crystal & symmetry & system & functional & remark & result \\
\hline
reaction CH3OH* → CH3* + OH* on Rh(111) precovered with 2.5 Me-amd per nm² & - & 1.57 nm² cell, Me-amd: N,N'-dimethylacetamidinate & rev-vdW-DF2 & the barrier may be too high, as the path starts above the reactants' lowest state & C-O distance in the transition state (breaking bond) 2.12 Å; magnitude of the transition state's imaginary frequency (rigid slab) 474 cm-1; net Bader charge on the adsorbate in the transition state -0.33 e; zero-point correction to the forward barrier -0.14 eV \\
transition state 3 in the aqueous-phase Si–Ge scission of the SiGe model cluster Si(GeH$_{3}$)(OH)$_{2}$-GeH$_{3}$ by HF & - & 4 further explicit waters, etchant at 1 mol/L, associative path; at this point: H transfer & B3LYP-D4/C-PCM & - & Si-Ge distance (bond to the leaving group) 4.605 Å; magnitude of the imaginary frequency 532 cm-1 \\
CH$_{2}$NC* dissociation into CH$_{2}$* and CN* on the Ni/Si-terminated NiSi(111) surface & - & - & harmonic transition-state theory on optB88-vdW//rev-vdW-DF2 & the same calculation in rev-vdW-DF2 missed its lab check on barriers; the surface itself rearranges & log10 of the backward rate constant in s⁻¹ (300 °C, per site at unit coverages) -1.5 \\
hydroxylated rutile SnO$_{2}$(110) with 4.7 terminal and 4.7 bridging OH per nm² & - & O atom (in C2H5O; bonded to C, and to Sn of the surface; accepting 2 H bonds from O) of the adsorbed product of the step OH* + EtOH → OEt* + H2O, coverage 0.78 per nm² & PBEsol ΔSCF on r²SCAN+rVV10 geometries & not checked against measurements; the product may have lower forms & core-level O 1s binding-energy shift (relative to O bonded to H and C in gaseous EtOH) -2.60 eV \\
monoclinic ZrO$_{2}$ & - & N-Al pair (N$_\text{O}$–Al$_\text{Zr}$), charge -1, spin 1/2, on the O site with 3 Zr at a mean 2.09 Å, about C1 symmetry, nucleus: Zr with 6 O at 2.04 to 2.29 Å and 1 N at 2.20 Å, 2.2 Å from the atom with the most spin & r²SCAN on HSE06 geometries & this charge is never the stable one & quadrupole coupling eQVzz/h of ⁹¹Zr -22.8 MHz; net spin on the atom (in its Voronoi cell) -0.002 electrons \\
α-cristobalite SiO2(101) with 4.9 single silanols per nm² & - & band of the Ge-O stretch of OH bonded to Ge (mixed with the torsion of OH bonded to Ge; one mode per cell) at the reacting site after the step Ge-O-H* + HfCl4 → Ge-O-HfCl3* + HCl (earlier: GeCl4 binds at O-H and loses Cl as HCl, then H2O replaces the grafted group's Cl with OH, releasing HCl (three times)), 1.6 nm² cell & r²SCAN+rVV10 & such values missed their lab check in r2SCAN+rVV10; the product may have lower forms; less sure, as it couples to atoms that were held & harmonic wavenumber 760 cm-1 \\
β-Ga$_{2}$O$_{3}$ & - & S-Fe pair (S$_\text{O}$–Fe$_\text{Ga}$), in its lowest form at each charge & DD-r²SCAN & the supercell may bias an open shell's anisotropy; not checked against measurements & lowest principal value of the elastic dipole (positive if it expands the crystal) (charge +2, Fermi level at the valence band top) 5.7 eV; middle principal value of the elastic dipole (positive if it expands the crystal) (charge +2, Fermi level at the valence band top) 18.9 eV; highest principal value of the elastic dipole (positive if it expands the crystal) (charge +2, Fermi level at the valence band top) 23.5 eV \\
SiHCl$_{3}$(ads) → SiHCl$_{2}$(ads) + Cl(ads) on Si-terminated IrSi(011), axes b < a < c, at an F precoverage of 5.1 nm⁻² & - & 1.57 nm² cell & r²SCAN+rVV10//rev-vdW-DF2 & the same calculation in rev-vdW-DF2 missed its lab check on clean surfaces' barriers; the saddle has no imaginary mode on a rigid slab; the saddle is mainly another motion than the bond's breaking & activation barrier from the adsorbed reactant 1.03 eV; reverse activation barrier from the separately adsorbed products 1.74 eV; energy of the transition state relative to the gas-phase reactant 0.44 eV \\
HfO$_{2}$/SiO$_{2}$ dielectric stack on the (001) surface of Si$_{0.75}$Ge$_{0.25}$ constrained in plane to the Si lattice constant & - & O atom (bonded to 2 Si at 1.61 to 1.64 Å with an angle of 141°; 4.1 Å from the defect's centre; 0.8 Å into the amorphous SiO2 from the Si0.75Ge0.25/SiO2 interface at the channel's lower face) at a Si dangling bond (backed by two Ge and one Si) with added Cl (charge 0; 0.1 Å into the Si0.75Ge0.25 from the Si0.75Ge0.25/SiO2 interface at the channel's lower face) in a stack & r²SCAN ΔSCF on HSE06 geometries & atoms' shifts narrowly missed their lab check; one small model of the interface; the alloy is an ordered stand-in & core-level O 1s binding-energy shift (relative to the same atom without the defect) 0.09 eV \\
Ge-I & - & Cu at a substitutional site, at the measured lattice, charge 0, spin 1/2, about Cs symmetry, nucleus: Ge with 4 Ge at 2.45 to 2.48 Å, 3.95 Å from the atom with the most spin, mean of 2 alike & r²SCAN on HSE06 geometries & probably depends on the cell's size; sensitive to the k-mesh; the isotropic part lacks core polarization & isotropic ⁷³Ge hyperfine coupling a -3.29 MHz; axial ⁷³Ge hyperfine coupling b (A∥ = a + 2b) -1.06 MHz \\
indium zinc oxide (amorphous, 1 In per 2 Zn) & - & O atom (neighbours Zn at 1.88 Å (which has 3 O), In at 2.16 Å (5 O), In at 2.23 Å (6 O), In at 2.51 Å (6 O); 2.62 Å from the defect) at an O vacancy (charge +2; the missing O was bonded to 2 In and 2 Zn; nearest metals In at 2.2 Å, Zn at 2.3 Å, Zn at 2.4 Å, In at 2.6 Å and Zn at 3.4 Å), 1 eV broadening, energy scale calibrated to ZnO's measured peak & r²SCAN with a full core hole & not checked against measurements; a learned potential made the glass; includes a lasting rearrangement of the glass & peak cross-section of the O K-edge absorption (1st of 3 peaks) 0.91 Mb; peak cross-section of the O K-edge absorption (2nd of 3 peaks) 0.71 Mb; peak cross-section of the O K-edge absorption (3rd of 3 peaks) 0.66 Mb \\
HfC & Fm-3m & Rh migration by the interstitial mechanism & PBEsol on r²SCAN geometries & not checked against measurements & migration barrier (in all three dimensions) 1.72 eV; solution energy at the highest saddle (against bulk Rh) 8.96 eV; energy of the true interstitial above the lowest form, where it takes a host atom's site 1.22 eV; migration barrier as a true interstitial, never resting on a host atom's site 0.50 eV \\
amorphous In-Ga-Zn oxide (In:Ga:Zn = 3:1:2) & - & H on metal at an O vacancy holding one H (charge +1) & LAK on r²SCAN geometries & such values missed their lab check, which had only other elements; a learned potential made the glass; some sites aren't minima in HSE06; some sites include a lasting rearrangement of the glass & size of the quadrupole coupling C_Q of ²H (mean over 21 sites) 0.051 MHz; size of the quadrupole coupling C_Q of ²H (lowest of 21 sites) 0.031 MHz; size of the quadrupole coupling C_Q of ²H (highest of 21 sites) 0.076 MHz; scatter (1σ) of the size of the quadrupole coupling C_Q of ²H (over 21 sites) 0.013 MHz \\
Ge interstitial in a-Ru$_{46}$W$_{28}$N$_{26}$ & - & relaxed from the largest voids, mean over sites & RPBE on r²SCAN geometries & the same calculation in r2SCAN missed its lab check; a learned potential made the glass; other atoms move most in some hops; an estimate, as the glass settled further at some sites; single hops understate the barrier to diffusion & solution energy at the easiest hop's saddle (against bulk Ge) 1.52 eV \\
ordered Hf$_{0.5}$Zr$_{0.5}$O$_{2}$ & Pc & N-La pair (N$_\text{O}$–La$_\text{Zr}$), polar orthorhombic phase, Hf and Zr in alternate (001) planes, charge +1, spin 1/2, on the O site with 2 Hf and 2 Zr at a mean 2.19 Å, about C1 symmetry & PBEsol on HSE06 geometries & - & net spin on all the Hf atoms 0.01 electrons; net spin on all the La atoms 0.01 electrons; net spin on all the N atoms 0.59 electrons; net spin on all the O atoms 0.40 electrons; net spin on all the Zr atoms 0.00 electrons \\
saddle point of the gas-phase Al(CH$_{3}$)$_{2}$Cl + CH$_{3}$CH(CH$_{3}$)OH → Al(CH$_{3}$CH(CH$_{3}$)O)(CH$_{3}$)Cl + CH$_{4}$ protolysis step & - & singlet path & ωB97X-D3(BJ) & - & Al-C distance (breaking bond) 2.11 Å; Al-C Mayer bond order (breaking bond) 0.68; H-O distance (breaking bond) 1.21 Å; H-O Mayer bond order (breaking bond) 0.42; Al-O distance (forming bond) 1.84 Å; Al-O Mayer bond order (forming bond) 0.69 \\
InP & F-43m & ordered alloy with Ge on 1 of 8 In sites, neutral In7GeP8 cell of symmetry F-43m, in tension along [111], other stresses relaxed & r2SCAN & - & strain energy (at 1% tensile strain) 0.7 meV/atom; strain energy (at 2.5% tensile strain) 4.2 meV/atom; strain energy (at 5% tensile strain) 16.8 meV/atom; strain energy (at 7.5% tensile strain) 37.7 meV/atom; strain energy (at 10% tensile strain) 66.2 meV/atom; strain energy (at 12.5% tensile strain) 101.3 meV/atom \\
excess Be atom dissolved in fluorosilicate glass (SiOF) at 7% F & - & charge +2, mean over cells' lowest sites & r2SCAN & this method missed its lab check; the glass is a bond-switching model & distance from Be to its nearest atom 1.63 Å \\
O$_{2}$ interstitial in amorphous Ga-Zn oxide with a cation ratio of Ga:Zn = 1:5 & - & - & HISS & a learned potential made the glass; not checked against measurements; it may sooner change its charge at most sites; a lower hop is often missed; one hop doesn't show how mobile it is & standard deviation over sites beside voids of the lowest single-hop barrier (charge 0, O2 moves to another place) 0.54 eV \\
Si-I & - & Li-Au pair (Li$_\text{i}$–Au$_\text{Si}$), charge +1, spin 3/2, about C3v symmetry, nucleus: Si with 4 Si at 2.35 to 2.36 Å, 5.86 Å from the atom with the most spin, mean of 3 alike & HSE06 & the ground state is unsure & net spin on the atom (in its Voronoi cell) 0.038 electrons; net s spin on the atom (in its PAW sphere) 0.002 electrons; net p spin on the atom (in its PAW sphere) 0.016 electrons; net d spin on the atom (in its PAW sphere) 0.001 electrons \\
elementary step Pt(cyclo[CCHCHCHCH])(ads) → Pt(ads) + cyclo[CCHCHCHCH](ads) on the Pt(111) surface & - & - & harmonic transition-state theory on rev-vdW-DF2 & this method missed its lab check on barriers; an adsorbate's ring lies on the surface, and has nearly left its metal; the saddle has no imaginary mode on a rigid slab & log10 of the forward rate constant in s⁻¹ (200 °C) 3.0; log10 of the forward rate constant in s⁻¹ (300 °C) 4.8; log10 of the forward rate constant in s⁻¹ (400 °C) 6.0 \\
protolytic elimination of CH$_{4}$ from Ti(CH$_{3}$)Cl$_{3}$ + HCOOH to form Ti(HCOO)Cl$_{3}$ in the gas phase & - & - & transition-state theory with Eckart tunneling on PBE0-D3(BJ)//ωB97X-D3(BJ) & the same calculation in ωB97M-V missed its lab check on rates & log10 of the rate constant in cm³ molecule⁻¹ s⁻¹ (100 °C, high-pressure limit) -17.9; log10 of the rate constant in cm³ molecule⁻¹ s⁻¹ (200 °C, high-pressure limit) -17.4; log10 of the rate constant in cm³ molecule⁻¹ s⁻¹ (300 °C, high-pressure limit) -17.0; log10 of the rate constant in cm³ molecule⁻¹ s⁻¹ (400 °C, high-pressure limit) -16.7 \\
amorphous phase of In-Ga-Zn-O with 10:1:1 cation stoichiometry & - & Ga atom (neighbours O at 1.80, 1.87, 1.87 and 1.88 Å; nearest metal In at 3.09 Å; 2.67 Å from the defect) at interstitial H (charge +1; as a hydroxyl; nearest metals In at 2.6 Å, Ga at 2.7 Å, In at 2.7 Å, In at 3.3 Å and In at 3.4 Å) & HSE06 ΔSCF on r²SCAN geometries & not checked against measurements; a learned potential made the glass; includes a lasting rearrangement of the glass; without the cell's charged background, about 0.2 eV higher per unit of positive charge & core-level Ga 2p binding-energy shift (relative to its element's mean in the defect-free film) 0.40 eV \\
wurtzite AlN co-doped with B (4.17% of cation sites) and Gd (4.17% of cation sites) & - & stress-free, one quasi-random Al44B2Gd2N48 cell, lowest unconstrained path found for polarization reversal in 48 formula units & r²SCAN+rVV10 & 4f levels left out & volume per cation site (at the transition state) 21.34 Å³; c/a ratio (at the transition state) 1.597; calculated band gap (at the transition state) 4.00 eV \\